Simulation summary

We ran HSE06 ΔSCF on r²SCAN+rVV10 geometries on an I atom (bonded to Hf) of intact adsorbed HfI4 on monoclinic HfO2(-111) hydroxylated to 2.3 bridged and 2.3 terminal OH groups/nm² (adsorption density 0.76 nm⁻²) (remark: its lab check passed, but had no case like this; at best metastable, as a reacted form is lower; a bond of the surface opens) and found that its I 3d5/2 core-level binding energy (CLBE, from the surface's pre-adsorption vacuum level, aligned to one measured peak) is 624.83 eV.
We ran RPBE ΔSCF on r²SCAN+rVV10 geometries on an I atom (bonded to 3 Mo of the surface) of reacted HI (split into I (on Mo) and H (on Mo)) on bare Mo(110) (coverage 0.89 per nm²) (remark: its lab check passed, but had no case like this; other products may be lower) and found that its binding energy Eb of the iodine 3d5/2 level with respect to the Fermi energy after calibration to one experimental line is 620.22 eV.
When an I atom (in H2ISi; bonded to Si; accepting an H bond from O) of the adsorbed product of the step O-H* + SiH2I2 → O-SiH2I* + HI on α-cristobalite SiO2(101) with 4.9 single silanols per nm² (coverage 0.61 per nm²) is calculated with r²SCAN ΔSCF on r²SCAN+rVV10 geometries (remark: its lab check passed, but had no case like this; the product may have lower forms), the I 3d5/2 core-level binding energy (CLBE, from the surface's pre-adsorption vacuum level, aligned to one measured peak) is 626.24 eV.
When an I atom (in HfI3; bonded to Hf; accepting 2 H bonds from O; one of 3 alike) of the adsorbed product of the step O-H* + HfI4 → O-HfI3* + HI on hydroxylated α-Al2O3(0001) surface with 15.3 bridging OH groups per nm² (adsorption density 0.73 nm⁻²) is calculated with HSE06 ΔSCF on r²SCAN+rVV10 geometries (remark: its lab check passed, but had no case like this; the product may have lower forms), the I 3d5/2 core-level binding energy (CLBE, from the surface's pre-adsorption vacuum level, aligned to one measured peak) is 623.25 eV.
When an I atom (bonded to Si; one of 2 alike) of gaseous diiodosilane (SiH2I2) (single molecule in vacuum) is calculated with RPBE ΔSCF on r²SCAN+rVV10 geometries, the I 3d5/2 ionization potential (IP, relative to vacuum, aligned to one experimental line) is 626.59 eV and the I 3d5/2 core-level shift with respect to H-bound I in gaseous HI is -0.97 eV.
We ran RPBE ΔSCF on r²SCAN+rVV10 geometries on an I atom (bonded to Hf, and to W of the surface; one of 2 alike) of intact adsorbed HfI4 on bare W(110) (coverage 0.88 per nm²) (remark: its lab check passed, but had no case like this; partly dissociated, with a bond stretched by over 18%) and found that its binding energy Eb of the iodine 3d5/2 level with respect to the Fermi energy after calibration to one experimental line is 620.01 eV.
We ran PBEsol ΔSCF on r²SCAN+rVV10 geometries on an I atom (in ISi; bonded to Si) of reacted SiI4 (split into ISi (on Rh) and 3 × I (on Rh)) on Rh(111) (clean surface) (adsorption density 1.01 nm⁻²) (remark: its lab check passed, but had no case like this; other products may be lower; a charge-transfer final state, so the main line may lie higher) and found that its binding energy Eb of the iodine 3d5/2 level with respect to the Fermi energy after calibration to one experimental line is 619.59 eV.
We ran HSE06 ΔSCF on r²SCAN+rVV10 geometries on an I atom (bonded to Hf; accepting 2 H bonds from N; one of 4 alike) of intact adsorbed HfI4 on β-Si3N4(0001) termination carrying 6.0 NH2 + 6.0 NH per nm² (adsorption density 0.67 nm⁻²) (remark: its lab check passed, but had no case like this) and found that its I 3d5/2 core-level binding energy (CLBE, from the surface's pre-adsorption vacuum level, aligned to one measured peak) is 623.44 eV.
When an I atom (bonded to Hf) of intact adsorbed HfI4 on 0.25 ML O(hcp)/Ru(0001)-(2×2) (adsorption density 0.99 nm⁻²) is calculated with PBEsol ΔSCF on r²SCAN+rVV10 geometries (remark: its lab check passed, but had no case like this; partly dissociated, with a bond stretched by over 18%; a bond of the surface opens), the binding energy Eb of the iodine 3d5/2 level with respect to the Fermi energy after calibration to one experimental line is 619.23 eV.
We ran PBEsol ΔSCF on r²SCAN+rVV10 geometries on an I atom (bonded to Si, and to Ir of the surface) of intact adsorbed SiH2I2 on Ir(111), with a quarter layer of O in fcc hollows (2×2) (coverage 0.98 per nm²) (remark: its lab check passed, but had no case like this; at best metastable, as a reacted form is lower) and found that its binding energy Eb of the iodine 3d5/2 level with respect to the Fermi energy after calibration to one experimental line is 619.48 eV.
When an I atom (bonded to Si) of intact adsorbed SiH2I2 on clean (100) surface of silicon with p(2×2) ordering of buckled dimers (adsorption density 0.85 nm⁻²) is calculated with PBEsol ΔSCF on r²SCAN+rVV10 geometries (remark: its lab check passed, but had no case like this; at best metastable, as a reacted form is lower), the I 3d5/2 core-level binding energy (CLBE, from the surface's pre-adsorption vacuum level, aligned to one measured peak) is 625.49 eV.
When an I atom (bonded to Hf, and to Ti of the surface; one of 4 alike) of intact adsorbed HfI4 on bare (001) surface of C54-TiSi2 (adsorption density 0.64 nm⁻²) is calculated with PBEsol ΔSCF on r²SCAN+rVV10 geometries (remark: its lab check passed, but had no case like this; the thin slab distorts; the surface is metastable, as it has a lower form), the binding energy Eb of the iodine 3d5/2 level with respect to the Fermi energy after calibration to one experimental line is 619.79 eV.